Within r²SCAN, the (101) surface of V5WRu4 (P4/mmm) (11.7 Å film) is found to have a density of states within about 0.2 eV of the Fermi level of 0.943 states/eV per atom.